Computed values

Crystal	Theory	Remark	Result
PtGe on Ge(001)	r²SCAN with HSE06 band edges	-	electron barrier 0.77 eV; hole barrier -0.12 eV
tetragonal HgCdTe2(112) [zincblende (110)] grown on orthorhombic La4O4Se3(110)	r²SCAN+rVV10	-	work of separation 0.72 J/m²; shortest distance across 2.14 Å; interface dipole 1.12 eV
GaN channel with a B0.8Hf0.2O1.6 dielectric	r²SCAN with hybrid band edges	a learned potential made the glass	hole barrier 1.759 eV
cubic Co2MnGa(100) grown on orthorhombic CaSnO3(010)	r²SCAN+rVV10	this method failed a lab check: work of separation	work of separation 2.47 J/m²
Cd0.5625Mg0.4375Se0.5Te0.5–InxGa1−xSb (x = 0.375) heterointerface, coherently strained to (110)-oriented In0.375Ga0.625Sb	HSE06+SOC	-	hole barrier from the first layer into the second -1.375 eV; calculated first layer's gap 1.904 eV; calculated second layer's gap 0.260 eV
monoclinic Ta2Se3(10-1) grown on cubic NiSi2(111)	r²SCAN+rVV10	-	work of separation 0.61 J/m²; shortest distance across 2.59 Å; contact potential -0.01 eV
Nb3Ir/ZnO(10-10)	r2SCAN	-	interface energy 0.57 J/m²
P31c Si3N4(10-10) on Cmme Pb2OClF(010)	r²SCAN+rVV10	-	work of separation 1.06 J/m²; shortest distance across 2.17 Å; interface dipole 1.60 eV